Simulation summary

With PBEsol+DMFT at 600 K with a fixed double counting, paramagnetic, we obtain for Fe2LaSiC (space group Cmcm) (double counting: fixed, bands: pbesol, kelvin: 600) an energy gap from paramagnetic DMFT of 0.0 eV, a DMFT mass enhancement of 1.90, a γ_DMFT per f.u. of 35.0 mJ/(mol K²), a maximum persistent local moment μ_loc (one Cartesian component, paramagnetic DMFT) of 0.77 μB and a max. local √⟨m_z²⟩ (DMFT) of 1.94 μB.